Relaxed structures from a DFT study of these cases:
- Si(NCO)4 adsorbed on a full inhibitor layer of butanethiol (bound by BuSH → C4H9S* + ½ H2; 6.1 per nm²) on bare Cu(111)
- the reaction [C4H9S]* + Si(NCO)4 → NCO* + [C4H9S]Si(NCO)3 at a full inhibitor layer of butanethiol (bound by BuSH → C4H9S* + ½ H2; 6.1 per nm²) on bare Cu(111)
- the reaction Si(NCO)4 → Si(NCO)3* + NCO* at a full inhibitor layer of butanethiol (bound by BuSH → C4H9S* + ½ H2; 6.1 per nm²) on bare Cu(111)
- Si(NCO)4 adsorbed on a full inhibitor layer of butanethiol (bound by BuSH → C4H9S* + ½ H2; 6.1 per nm²), less one molecule per cell, on bare Cu(111)
- the reaction [C4H9S]* + Si(NCO)4 → NCO* + [C4H9S]Si(NCO)3 at a full inhibitor layer of butanethiol (bound by BuSH → C4H9S* + ½ H2; 6.1 per nm²), less one molecule per cell, on bare Cu(111)
- the reaction Si(NCO)4 → Si(NCO)3* + NCO* at a full inhibitor layer of butanethiol (bound by BuSH → C4H9S* + ½ H2; 6.1 per nm²), less one molecule per cell, on bare Cu(111)

They can include metastable forms and reference structures, such as a clean host or a free molecule. Learned potentials proposed many of the starting structures, and made any amorphous part.

A slab (C40Cu108H81N4O4S9Si), relaxed in r2SCAN+rVV10 with the first 54 atoms held:
247
Lattice="13.0813 0 0 -6.5407 11.3288 0 0 0 35" pbc="T T F"
Cu 2.907 0 6
Cu 7.267 0 6
Cu 11.628 0 6
Cu 0.727 1.259 6
Cu 5.087 1.259 6
Cu 9.448 1.259 6
Cu -1.454 2.518 6
Cu 2.907 2.518 6
Cu 7.267 2.518 6
Cu 0.727 3.776 6
Cu 5.087 3.776 6
Cu 9.448 3.776 6
Cu -1.454 5.035 6
Cu 2.907 5.035 6
Cu 7.267 5.035 6
Cu -3.634 6.294 6
Cu 0.727 6.294 6
Cu 5.087 6.294 6
Cu -1.454 7.553 6
Cu 2.907 7.553 6
Cu 7.267 7.553 6
Cu -3.634 8.811 6
Cu 0.727 8.811 6
Cu 5.087 8.811 6
Cu -5.814 10.07 6
Cu -1.453 10.07 6
Cu 2.907 10.07 6
Cu 1.454 0 8.055
Cu 5.814 0 8.055
Cu 10.174 0 8.055
Cu -0.727 1.259 8.055
Cu 3.634 1.259 8.055
Cu 7.994 1.259 8.055
Cu 1.454 2.518 8.055
Cu 5.814 2.518 8.055
Cu 10.174 2.518 8.055
Cu -0.727 3.776 8.055
Cu 3.634 3.776 8.055
Cu 7.994 3.776 8.055
Cu -2.907 5.035 8.055
Cu 1.454 5.035 8.055
Cu 5.814 5.035 8.055
Cu -0.727 6.294 8.055
Cu 3.634 6.294 8.055
Cu 7.994 6.294 8.055
Cu -2.907 7.553 8.055
Cu 1.454 7.553 8.055
Cu 5.814 7.553 8.055
Cu -5.087 8.811 8.055
Cu -0.727 8.811 8.055
Cu 3.634 8.811 8.055
Cu -2.907 10.07 8.055
Cu 1.454 10.07 8.055
Cu 5.814 10.07 8.055
Cu 2.165 1.25 10.134
Cu 6.526 1.249 10.134
Cu 10.887 1.249 10.132
Cu -0.004 2.516 10.093
Cu 4.356 2.516 10.094
Cu 8.716 2.516 10.093
Cu 2.178 3.758 10.095
Cu 6.538 3.757 10.095
Cu 10.899 3.758 10.095
Cu -0.016 5.026 10.135
Cu 4.346 5.026 10.134
Cu 8.706 5.026 10.133
Cu -2.185 6.292 10.094
Cu 2.176 6.293 10.095
Cu 6.536 6.292 10.094
Cu -0.002 7.533 10.093
Cu 4.358 7.533 10.095
Cu 8.718 7.533 10.094
Cu -2.194 8.802 10.132
Cu 2.167 8.801 10.131
Cu 6.526 8.802 10.134
Cu -4.365 10.069 10.091
Cu -0.004 10.069 10.091
Cu 4.357 10.069 10.092
Cu -2.183 11.31 10.095
Cu 2.178 11.31 10.094
Cu 6.539 11.31 10.095
Cu 0.73 1.253 12.148
Cu 5.093 1.253 12.146
Cu 9.453 1.252 12.146
Cu -1.446 2.559 12.145
Cu 2.913 2.559 12.146
Cu 7.274 2.558 12.148
Cu 0.733 3.723 12.146
Cu 5.094 3.722 12.147
Cu 9.454 3.721 12.142
Cu -1.451 5.03 12.149
Cu 2.912 5.031 12.149
Cu 7.272 5.029 12.147
Cu -3.626 6.334 12.147
Cu 0.734 6.335 12.147
Cu 5.094 6.336 12.147
Cu -1.446 7.499 12.144
Cu 2.915 7.501 12.148
Cu 7.275 7.499 12.146
Cu -3.627 8.805 12.142
Cu 0.734 8.805 12.14
Cu 5.093 8.806 12.147
Cu -5.806 10.11 12.146
Cu -1.445 10.11 12.146
Cu 2.915 10.109 12.144
Cu -3.627 11.273 12.143
Cu 0.734 11.273 12.144
Cu 5.095 11.273 12.144
S 3.572 1.249 13.911
S 7.93 1.246 13.916
S 12.283 1.249 13.915
S 1.39 5.026 13.917
S 5.75 5.026 13.917
S 10.101 5.022 13.917
S -0.776 8.803 13.912
S 3.577 8.806 13.921
S 7.94 8.801 13.915
H -3.34 7.89 15.226
H 1.025 7.922 15.244
H 5.384 7.914 15.24
H -3.324 9.66 15.239
H 1.034 9.692 15.227
H 5.385 9.684 15.245
H 9.716 0.349 15.258
H 0.993 0.362 15.258
H 5.371 0.376 15.254
H 0.995 2.132 15.254
H 5.346 2.146 15.266
H 9.719 2.12 15.267
H -1.178 4.146 15.253
H 3.171 4.13 15.266
H 7.529 4.124 15.263
H -1.196 5.917 15.262
H 3.185 5.901 15.262
H 7.548 5.894 15.262
C -3.964 8.78 15.343
C 0.397 8.811 15.343
C 0.36 1.248 15.358
C 9.084 1.235 15.363
C 4.724 1.251 15.359
C -1.82 5.025 15.36
C 2.544 5.02 15.364
C 6.904 5.016 15.364
C 4.752 8.799 15.352
C 3.925 1.232 16.648
C -4.735 8.775 16.649
C -0.378 8.827 16.646
H 3.29 0.339 16.669
H 7.63 0.356 16.674
H 11.994 0.375 16.682
C 8.292 1.23 16.657
C -0.43 1.253 16.653
H -1.094 2.125 16.669
H 3.239 2.088 16.661
H 7.632 2.106 16.684
H 9.823 4.126 16.675
H 1.081 4.162 16.679
H 5.44 4.161 16.68
C -2.611 5.011 16.654
C 1.751 5.03 16.658
C 6.115 5.025 16.659
H -3.285 5.875 16.677
H 1.099 5.911 16.678
H 5.47 5.911 16.686
H 3.323 7.917 16.688
H 7.671 7.911 16.67
H -1.044 7.957 16.685
C 3.978 8.797 16.656
H -5.379 9.661 16.695
H -1.032 9.708 16.669
H 3.312 9.667 16.683
H 1.12 2.145 17.848
H -3.175 7.857 17.813
H 1.184 7.952 17.842
H -3.146 9.604 17.844
H 1.199 9.698 17.825
H 5.54 9.684 17.844
H 9.847 0.349 17.857
H 1.129 0.398 17.868
H 5.497 0.417 17.876
C 9.186 1.223 17.893
C 0.463 1.268 17.89
C 4.805 1.266 17.893
H 9.848 2.096 17.866
H 5.436 2.162 17.868
H 3.289 4.138 17.872
H 7.66 4.122 17.856
H -1.045 4.156 17.859
C -1.719 5.02 17.892
C 2.641 5.022 17.897
C 7.012 5.005 17.893
H -1.068 5.902 17.866
H 3.317 5.884 17.864
H 7.688 5.867 17.863
H 5.548 7.937 17.853
C -3.821 8.74 17.869
C 0.531 8.832 17.87
C 4.883 8.807 17.884
C 3.992 1.245 19.181
C 8.396 1.22 19.194
C -0.33 1.28 19.19
H -0.992 2.149 19.239
H 3.293 2.085 19.22
H 9.917 4.126 19.244
C -2.512 5.002 19.192
C 1.844 5.041 19.195
C 6.226 5.012 19.198
H 7.814 7.868 19.237
C -4.594 8.729 19.181
C -0.247 8.849 19.178
C 4.101 8.81 19.192
H -0.885 9.736 19.249
H 3.404 0.326 19.263
H 7.753 0.336 19.262
H 12.128 0.387 19.282
H 7.749 2.098 19.268
H 5.565 4.143 19.265
H 1.185 4.171 19.268
H -3.152 5.887 19.277
H 1.211 5.931 19.259
H 5.598 5.905 19.276
H 3.466 7.923 19.273
H -0.897 7.972 19.255
H -5.209 9.628 19.284
H 3.448 9.686 19.257
H -3.917 8.677 20.037
H 0.426 8.851 20.039
H 9.056 1.222 20.064
H 0.328 1.314 20.061
H 4.636 1.311 20.06
H -1.851 4.98 20.061
H 2.5 5.038 20.068
H 6.89 4.991 20.065
H 4.768 8.827 20.057
O -0.459 6.507 21.814
O -5.823 10.488 21.922
O 6.774 1.78 22.014
C -1.086 7.462 22.031
C 6.261 0.744 22.135
C -4.672 10.504 22.09
N -1.785 8.418 22.232
N -3.482 10.579 22.235
N -0.762 10.975 22.233
Si -2.009 9.987 22.799
N -2.01 9.951 24.487
C -1.947 10.474 25.567
O -1.893 10.927 26.636

A slab (C40Cu108H81N4O4S9Si), relaxed in r2SCAN+rVV10 with the first 54 atoms held:
247
Lattice="13.0813 0 0 -6.5407 11.3288 0 0 0 35" pbc="T T F"
Cu 2.907 0 6
Cu 7.267 0 6
Cu 11.628 0 6
Cu 0.727 1.259 6
Cu 5.087 1.259 6
Cu 9.448 1.259 6
Cu -1.454 2.518 6
Cu 2.907 2.518 6
Cu 7.267 2.518 6
Cu 0.727 3.776 6
Cu 5.087 3.776 6
Cu 9.448 3.776 6
Cu -1.454 5.035 6
Cu 2.907 5.035 6
Cu 7.267 5.035 6
Cu -3.634 6.294 6
Cu 0.727 6.294 6
Cu 5.087 6.294 6
Cu -1.454 7.553 6
Cu 2.907 7.553 6
Cu 7.267 7.553 6
Cu -3.634 8.811 6
Cu 0.727 8.811 6
Cu 5.087 8.811 6
Cu -5.814 10.07 6
Cu -1.453 10.07 6
Cu 2.907 10.07 6
Cu 1.454 0 8.055
Cu 5.814 0 8.055
Cu 10.174 0 8.055
Cu -0.727 1.259 8.055
Cu 3.634 1.259 8.055
Cu 7.994 1.259 8.055
Cu 1.454 2.518 8.055
Cu 5.814 2.518 8.055
Cu 10.174 2.518 8.055
Cu -0.727 3.776 8.055
Cu 3.634 3.776 8.055
Cu 7.994 3.776 8.055
Cu -2.907 5.035 8.055
Cu 1.454 5.035 8.055
Cu 5.814 5.035 8.055
Cu -0.727 6.294 8.055
Cu 3.634 6.294 8.055
Cu 7.994 6.294 8.055
Cu -2.907 7.553 8.055
Cu 1.454 7.553 8.055
Cu 5.814 7.553 8.055
Cu -5.087 8.811 8.055
Cu -0.727 8.811 8.055
Cu 3.634 8.811 8.055
Cu -2.907 10.07 8.055
Cu 1.454 10.07 8.055
Cu 5.814 10.07 8.055
Cu 2.166 1.247 10.128
Cu 6.526 1.247 10.128
Cu 10.887 1.247 10.129
Cu -0.003 2.514 10.09
Cu 4.357 2.515 10.089
Cu 8.718 2.514 10.089
Cu 2.178 3.756 10.09
Cu 6.539 3.756 10.09
Cu 10.899 3.756 10.09
Cu -0.014 5.023 10.128
Cu 4.347 5.024 10.128
Cu 8.707 5.024 10.128
Cu -2.184 6.291 10.089
Cu 2.177 6.291 10.089
Cu 6.537 6.291 10.09
Cu -0.002 7.532 10.09
Cu 4.358 7.532 10.091
Cu 8.719 7.532 10.091
Cu -2.194 8.799 10.129
Cu 2.166 8.8 10.129
Cu 6.527 8.8 10.129
Cu -4.364 10.067 10.089
Cu -0.003 10.067 10.089
Cu 4.357 10.067 10.089
Cu -2.182 11.308 10.09
Cu 2.178 11.308 10.091
Cu 6.539 11.308 10.092
Cu 0.733 1.25 12.142
Cu 9.453 1.25 12.141
Cu 5.091 1.25 12.14
Cu -1.446 2.556 12.139
Cu 2.915 2.557 12.138
Cu 7.274 2.557 12.139
Cu 0.734 3.719 12.139
Cu 5.095 3.72 12.138
Cu 9.455 3.719 12.139
Cu -1.447 5.027 12.139
Cu 2.913 5.028 12.139
Cu 7.274 5.028 12.14
Cu -3.625 6.332 12.14
Cu 0.736 6.332 12.139
Cu 5.096 6.333 12.141
Cu -1.445 7.496 12.14
Cu 2.915 7.497 12.14
Cu 7.276 7.497 12.142
Cu -3.627 8.802 12.141
Cu 0.731 8.803 12.14
Cu 5.094 8.803 12.139
Cu -5.805 10.107 12.142
Cu -1.445 10.108 12.139
Cu 2.914 10.107 12.141
Cu -3.626 11.27 12.138
Cu 0.733 11.271 12.138
Cu 5.094 11.27 12.14
S 3.556 1.247 13.906
S 7.927 1.245 13.905
S 12.288 1.245 13.906
S 1.388 5.022 13.907
S 5.751 5.023 13.908
S 10.113 5.023 13.907
S -0.794 8.801 13.912
S 3.58 8.799 13.91
S 7.939 8.801 13.914
H 5.343 0.346 15.242
H 5.356 2.117 15.245
H -1.174 4.134 15.244
H 3.186 4.129 15.237
H 7.548 4.139 15.243
H -3.347 7.906 15.244
H 1.011 7.906 15.229
H 5.377 7.905 15.24
H 1.013 9.676 15.238
H 5.381 9.676 15.246
H 0.975 0.335 15.263
H 9.699 0.337 15.258
C 4.716 1.236 15.346
H 0.996 2.106 15.266
H 9.72 2.108 15.26
C 2.55 5.012 15.348
H -1.182 5.904 15.256
H 3.18 5.9 15.25
H 7.54 5.909 15.251
C 0.38 8.791 15.342
C 4.746 8.791 15.349
H -3.343 9.676 15.251
C 0.351 1.228 15.362
C 9.075 1.23 15.357
C -1.811 5.015 15.352
C 6.911 5.021 15.35
C -3.978 8.792 15.354
C -0.45 1.237 16.65
C 3.929 1.24 16.643
C 8.276 1.239 16.646
C -2.601 5.002 16.647
C 1.766 5.001 16.646
C 6.124 5.011 16.647
C -0.391 8.783 16.649
C 3.964 8.788 16.648
H 3.262 0.37 16.668
H 7.606 0.371 16.665
H 11.962 0.369 16.668
H -1.102 2.119 16.665
H 3.275 2.12 16.67
H 7.625 2.121 16.662
H 1.116 4.118 16.672
H 5.471 4.131 16.67
H 9.828 4.12 16.665
H -3.27 5.87 16.674
H 1.095 5.868 16.673
H 5.457 5.881 16.675
H -1.053 7.91 16.676
H 3.303 7.913 16.672
H 7.656 7.919 16.676
C -4.757 8.788 16.656
H -5.409 9.669 16.695
H -1.047 9.661 16.692
H 3.304 9.664 16.676
H 5.484 0.353 17.839
H 5.497 2.1 17.844
H -1.038 4.135 17.847
H 3.333 4.142 17.847
H 7.693 4.148 17.843
H 3.322 5.889 17.838
H 7.678 5.894 17.847
H -3.197 7.884 17.831
H 1.193 7.894 17.801
H 5.522 7.911 17.847
H 1.191 9.641 17.833
H 5.524 9.659 17.85
H 1.079 0.349 17.879
H 9.809 0.349 17.869
C 0.43 1.233 17.896
C 4.829 1.232 17.875
C 9.161 1.233 17.888
H 1.105 2.096 17.866
H 9.836 2.095 17.857
C -1.707 5.002 17.883
C 2.666 5.012 17.878
C 7.024 5.015 17.88
H -1.052 5.88 17.858
C -3.85 8.763 17.883
C 0.532 8.766 17.863
C 4.862 8.786 17.882
H -3.182 9.632 17.859
H 3.38 0.359 19.228
C 4.039 1.232 19.175
C -0.379 1.255 19.187
C 8.361 1.255 19.184
H -1.013 2.145 19.236
H 7.726 2.144 19.241
H 9.931 4.108 19.237
C -2.5 4.985 19.184
C 1.878 5.017 19.18
C 6.237 5.006 19.184
H 1.227 5.893 19.245
H -0.88 7.866 19.249
H 7.779 7.887 19.241
C -4.629 8.748 19.192
C -0.22 8.738 19.187
C 4.072 8.788 19.184
H 7.704 0.381 19.256
H 12.046 0.383 19.256
H 3.405 2.12 19.257
H 1.239 4.133 19.264
H 5.6 4.12 19.254
H -3.139 5.87 19.267
H 5.586 5.882 19.259
H 3.429 7.905 19.256
H -5.242 9.647 19.301
H -0.841 9.631 19.316
H 3.428 9.669 19.254
H 4.702 1.21 20.044
H 0.481 8.689 20.024
H 0.269 1.255 20.064
H 9.019 1.253 20.055
H -1.836 4.963 20.051
H 2.539 5.032 20.051
H 6.903 5.009 20.051
H -3.956 8.691 20.051
H 4.731 8.794 20.054
O 2.004 0.174 21.749
O -0.088 6.065 21.758
O 2.492 10.452 21.859
C -3.542 10.917 21.893
N -2.517 10.299 21.991
C 1.359 10.442 22.123
C -0.569 7.049 22.152
N 0.188 10.492 22.388
N -1.111 8.029 22.585
Si -1.217 9.689 22.868
N -1.436 9.962 24.519
C -2.018 9.805 25.557
O -2.543 9.689 26.589

A slab (C36Cu108H72N4O4S8Si), relaxed in r2SCAN+rVV10 with the first 54 atoms held:
233
Lattice="13.0813 0 0 -6.5407 11.3288 0 0 0 30" pbc="T T F"
Cu 2.907 0 6
Cu 7.267 0 6
Cu 11.628 0 6
Cu 0.727 1.259 6
Cu 5.087 1.259 6
Cu 9.448 1.259 6
Cu -1.454 2.518 6
Cu 2.907 2.518 6
Cu 7.267 2.518 6
Cu 0.727 3.776 6
Cu 5.087 3.776 6
Cu 9.448 3.776 6
Cu -1.454 5.035 6
Cu 2.907 5.035 6
Cu 7.267 5.035 6
Cu -3.634 6.294 6
Cu 0.727 6.294 6
Cu 5.087 6.294 6
Cu -1.454 7.553 6
Cu 2.907 7.553 6
Cu 7.267 7.553 6
Cu -3.634 8.811 6
Cu 0.727 8.811 6
Cu 5.087 8.811 6
Cu -5.814 10.07 6
Cu -1.453 10.07 6
Cu 2.907 10.07 6
Cu 1.454 0 8.056
Cu 5.814 0 8.056
Cu 10.174 0 8.056
Cu -0.727 1.259 8.056
Cu 3.634 1.259 8.056
Cu 7.994 1.259 8.056
Cu 1.454 2.518 8.056
Cu 5.814 2.518 8.056
Cu 10.174 2.518 8.056
Cu -0.727 3.776 8.056
Cu 3.634 3.776 8.056
Cu 7.994 3.776 8.056
Cu -2.907 5.035 8.056
Cu 1.454 5.035 8.056
Cu 5.814 5.035 8.056
Cu -0.727 6.294 8.056
Cu 3.634 6.294 8.056
Cu 7.994 6.294 8.056
Cu -2.907 7.553 8.056
Cu 1.454 7.553 8.056
Cu 5.814 7.553 8.056
Cu -5.087 8.811 8.056
Cu -0.727 8.811 8.056
Cu 3.634 8.811 8.056
Cu -2.907 10.07 8.056
Cu 1.454 10.07 8.056
Cu 5.814 10.07 8.056
Cu 2.172 1.249 10.136
Cu 6.53 1.244 10.132
Cu 10.891 1.248 10.134
Cu -0.008 2.506 10.075
Cu 4.359 2.525 10.111
Cu 8.717 2.52 10.097
Cu 2.183 3.749 10.094
Cu 6.524 3.747 10.105
Cu 10.893 3.75 10.102
Cu -0.039 5.024 10.094
Cu 4.356 5.025 10.104
Cu 8.718 5.025 10.109
Cu -2.191 6.296 10.096
Cu 2.182 6.3 10.092
Cu 6.522 6.301 10.104
Cu -0.008 7.542 10.077
Cu 4.358 7.524 10.117
Cu 8.717 7.53 10.099
Cu -2.193 8.801 10.137
Cu 2.17 8.801 10.14
Cu 6.528 8.806 10.136
Cu -4.36 10.066 10.093
Cu 0.003 10.062 10.101
Cu 4.363 10.066 10.096
Cu -2.175 11.312 10.092
Cu 2.183 11.312 10.091
Cu 6.545 11.313 10.101
Cu 0.734 1.29 12.148
Cu 5.087 1.275 12.139
Cu 9.459 1.264 12.134
Cu 0.726 3.802 12.095
Cu 2.867 5.027 12.1
Cu 7.28 5.026 12.078
Cu 0.726 6.248 12.095
Cu -1.435 7.477 12.144
Cu -3.63 8.795 12.147
Cu 5.086 8.779 12.149
Cu -5.807 10.122 12.146
Cu -1.442 10.112 12.148
Cu 2.912 10.113 12.135
Cu -3.623 11.271 12.13
Cu 0.734 11.26 12.137
Cu 5.097 11.267 12.148
Cu -1.432 2.569 12.152
Cu 2.883 2.602 12.181
Cu 7.269 2.578 12.156
Cu 9.462 3.745 12.171
Cu 5.098 3.776 12.202
Cu -1.448 5.025 12.152
Cu -3.622 6.313 12.166
Cu 5.096 6.277 12.205
Cu 2.875 7.452 12.183
Cu 7.265 7.473 12.155
Cu 0.722 8.763 12.157
S 3.54 1.245 13.888
S 7.94 1.245 13.884
S 12.302 1.254 13.911
S -0.838 8.786 13.914
S 3.542 8.804 13.889
S 7.911 8.8 13.896
S 10.072 5.042 13.993
S 5.006 5.023 14.101
H 7.118 4.119 14.895
H 7.14 5.889 14.879
H -0.99 4.153 15.005
H -0.989 5.929 15.012
C 6.536 5.014 15.139
H 1.05 0.437 15.249
H 5.371 0.444 15.219
H 9.758 0.409 15.22
H 5.331 2.216 15.154
H 9.689 2.18 15.235
C -1.597 5.041 15.206
H 0.989 9.626 15.239
C 4.723 1.321 15.303
C 9.092 1.269 15.329
H 0.953 2.203 15.295
H 5.239 7.801 15.254
H -3.444 7.889 15.293
H 0.907 7.859 15.299
H 5.356 9.571 15.266
H -3.389 9.661 15.26
C 0.368 1.283 15.366
C 4.667 8.727 15.354
C -4.05 8.796 15.367
C 0.314 8.775 15.362
O 1.779 5.098 16.005
H 7.681 0.325 16.64
H 12.032 0.292 16.63
C -0.438 1.202 16.647
C 8.298 1.231 16.618
C 3.972 1.356 16.619
H 7.596 2.072 16.632
C -2.185 5.031 16.605
C 6.136 5.035 16.604
C -4.861 8.845 16.648
C 3.861 8.774 16.638
C -0.492 8.861 16.644
H -5.492 9.742 16.645
H 3.229 9.67 16.635
H -1.126 9.754 16.609
H 3.284 0.503 16.673
H -1.146 2.038 16.686
H 3.348 2.257 16.657
H 10.214 4.178 16.692
H -2.808 5.923 16.738
H 3.176 7.918 16.669
H -1.179 8.008 16.703
H 7.533 7.992 16.679
H 5.479 4.182 16.815
H 5.533 5.93 16.802
C 2.119 5.115 17.115
H 7.999 5.846 17.315
H 7.924 4.102 17.361
C 7.335 5.006 17.547
H -0.525 4.077 17.597
C -1.162 4.96 17.735
H -0.5 5.834 17.692
H 1.142 0.37 17.848
H 5.537 0.427 17.766
H 9.884 0.433 17.83
C 4.915 1.326 17.818
H 5.609 2.171 17.755
H 9.817 2.178 17.809
H 5.465 9.598 17.814
H -3.293 9.699 17.849
H 1.1 9.729 17.802
C 0.43 1.202 17.902
C 9.189 1.28 17.853
H 1.039 2.114 17.932
H 5.339 7.859 17.912
H -3.339 7.952 17.878
C -3.977 8.843 17.892
C 4.742 8.778 17.884
C 0.382 8.907 17.892
H 0.983 7.992 17.956
N 2.518 5.134 18.252
C 6.918 5.067 19.008
H 12.023 0.214 19.132
C 4.173 1.376 19.143
H 10.5 4.08 19.118
C -1.852 4.895 19.094
H -1.049 9.978 19.124
H 7.772 0.381 19.233
H 3.475 0.539 19.246
C -0.403 1.089 19.172
C 8.401 1.272 19.156
H 7.743 2.143 19.221
H 3.59 2.298 19.206
H 6.371 5.992 19.208
C -4.774 8.882 19.189
C 3.94 8.913 19.172
C -0.435 9.075 19.165
H -5.406 9.773 19.239
H 3.374 9.848 19.189
H -1.038 1.968 19.306
H 6.256 4.233 19.265
H -2.394 5.821 19.306
H 7.652 8.011 19.273
H 3.213 8.101 19.268
H -1.114 8.231 19.313
H 7.777 5.039 19.682
H -1.144 4.722 19.906
Si 2.284 5.162 19.916
H 4.856 1.348 19.995
H 9.064 1.289 20.024
H 0.206 9.155 20.046
H 0.221 0.982 20.061
H -4.118 8.889 20.061
H 4.588 8.899 20.051
N 1.192 6.391 20.325
N 1.657 3.684 20.457
N 3.773 5.431 20.659
C 0.326 6.664 21.119
C 1.877 2.726 21.153
C 4.596 6.121 21.196
O 5.43 6.737 21.724
O 2.03 1.778 21.808
O -0.514 6.986 21.855
